r²SCAN run on Zn2RuY2 in Immm finished: optical reflectivity R at 450 nm = 48 %, optical reflectivity R at 550 nm = 48 %, optical reflectivity R at 633 nm = 50 %, optical reflectivity R at 650 nm = 50 %
r²SCAN run on Bi3SnPd12 in P4/mmm finished: optical reflectivity R at 450 nm = 65 %, optical reflectivity R at 550 nm = 65 %, optical reflectivity R at 633 nm = 67 %, optical reflectivity R at 650 nm = 67 %
r²SCAN run on InAu2Ag4 in C2/m finished: optical reflectivity R at 450 nm = 64 %, optical reflectivity R at 550 nm = 76 %, optical reflectivity R at 633 nm = 76 %, optical reflectivity R at 650 nm = 76 %
r²SCAN run on Ti2PSe in R3m finished: optical reflectivity R at 450 nm = 35 %, optical reflectivity R at 550 nm = 42 %, optical reflectivity R at 633 nm = 47 %, optical reflectivity R at 650 nm = 49 %
r²SCAN run on Zn2PdSr2 in C2/m finished: optical reflectivity R at 450 nm = 56 %, optical reflectivity R at 550 nm = 60 %, optical reflectivity R at 633 nm = 61 %, optical reflectivity R at 650 nm = 62 %
r²SCAN run on SnGa5 in Immm finished: optical reflectivity R at 450 nm = 90 %, optical reflectivity R at 550 nm = 90 %, optical reflectivity R at 633 nm = 88 %, optical reflectivity R at 650 nm = 88 %
r²SCAN run on Al5Pt4La2 in Fmmm finished: optical reflectivity R at 450 nm = 46 %, optical reflectivity R at 550 nm = 53 %, optical reflectivity R at 633 nm = 52 %, optical reflectivity R at 650 nm = 51 %
r²SCAN run on Ti2TaNi2Al5 in P4/mbm finished: optical reflectivity R at 450 nm = 43 %, optical reflectivity R at 550 nm = 53 %, optical reflectivity R at 633 nm = 57 %, optical reflectivity R at 650 nm = 58 %
r²SCAN run on RuFeSi2 in Pmma finished: optical reflectivity R at 450 nm = 45 %, optical reflectivity R at 550 nm = 44 %, optical reflectivity R at 633 nm = 43 %, optical reflectivity R at 650 nm = 43 %
r2SCAN+rVV10 run on TaBSe in R-3m finished: optical reflectivity R at 450 nm = 42 %, optical reflectivity R at 550 nm = 39 %, optical reflectivity R at 633 nm = 46 %, optical reflectivity R at 650 nm = 47 %
r²SCAN run on Ru3BaGe6 in Cmcm finished: optical reflectivity R at 450 nm = 46 %, optical reflectivity R at 550 nm = 43 %, optical reflectivity R at 633 nm = 42 %, optical reflectivity R at 650 nm = 43 %
r²SCAN run on Ti2TeS2 in P21/m finished: optical reflectivity R at 450 nm = 37 %, optical reflectivity R at 550 nm = 36 %, optical reflectivity R at 633 nm = 35 %, optical reflectivity R at 650 nm = 37 %
r²SCAN run on SnGa12In3 in P4/mmm finished: optical reflectivity R at 450 nm = 90 %, optical reflectivity R at 550 nm = 89 %, optical reflectivity R at 633 nm = 88 %, optical reflectivity R at 650 nm = 88 %
r²SCAN run on InCuSeS in R3m finished: optical reflectivity R at 450 nm = 26 %, optical reflectivity R at 550 nm = 23 %, optical reflectivity R at 633 nm = 24 %, optical reflectivity R at 650 nm = 24 %
r²SCAN run on CaCu6Zn6 in Immm finished: optical reflectivity R at 450 nm = 69 %, optical reflectivity R at 550 nm = 77 %, optical reflectivity R at 633 nm = 82 %, optical reflectivity R at 650 nm = 83 %
r²SCAN run on Sn7Co3 in Im-3m finished: optical reflectivity R at 450 nm = 55 %, optical reflectivity R at 550 nm = 57 %, optical reflectivity R at 633 nm = 59 %, optical reflectivity R at 650 nm = 59 %